intermetallic ScCrRh₄In₂ (P4/mmm) was studied in r²SCAN, where its formation energy from the elements equals -0.63 eV/atom.
Within r²SCAN, La9Mg2In (P4/mmm) is found to have a formation energy from the elements of -0.10 eV/atom.
Within r²SCAN+rVV10, Rb3Sc2CrTe6 (C2/m) is found to have a formation energy from the elements of -1.23 eV/atom.
Within r²SCAN+rVV10, CsVS3 (P-1) is found to have a formation energy from the elements of -1.19 eV/atom.